DFT (r2SCAN) gives Sn7Ru2La3 (Cmmm, #65) a 450 nm reflectance of 48 %, a 550 nm reflectance of 51 %, a 633 nm reflectance of 50 % and a 650 nm reflectance of 50 %.